First-principles data

When a bilayer of α-In2Se3 (fourfold side down) on α-In2Se3 (fourfold side up) sliding from AcBbA BcCaB to AcBbA CaAbC stacking (sites lettered from the bottom, anions in capitals) is calculated with optB86b-vdW (remark: not checked against measurements), the single-layer 2D elastic constant C$_{11}$ is 67.0 N/m and the single-layer 2D elastic constant C$_{12}$ is 26.5 N/m.